Calculated properties

| compound | symmetry | method | remark | calculated band gap [eV] |
|---|---|---|---|---|
| Tl2CuUBr8 | P2/m | r2SCAN+U | - | 0.27 |
| LaMoON2 | #14 | HSE06 | - | 0.00 |
| Sr2HoSbO6 | #14 | HSE06 | 4f levels left out | 5.71 |
| KNa2AgO2 | #58 | HSE06 | - | 3.16 |
| C10H6CdN12 | I41/amd | HSE06 | - | 4.43 |
| LiAgThTe3 | #63 | r2SCAN+rVV10 | - | 1.14 |
| TeSe2 | #166 | HSE06 | - | 0.44 |
| K3(S2O7)(HSO4) | P21/c | HSE06 | - | 7.33 |
| Sr2Ir2In | #71 | r²SCAN | - | 0.00 |
| Ca2InVO6 | P21/c | HSE06 | - | 3.31 |
| HgGaAlS4 | #82 | r²SCAN | - | 2.24 |
| Pb3(XeF2)11(PF6)6 | #12 | HSE06 | - | 4.41 |
| TlFePaO5 | P-1 | r2SCAN+U | - | 0.50 |
| Pd5Pt4 | I4/mmm | HSE06 | - | 0.00 |
| RbCuMnBr6 | #5 | r2SCAN+U+rVV10 | - | 0.44 |
| SbSe2 | #8 | HSE06 | - | 0.89 |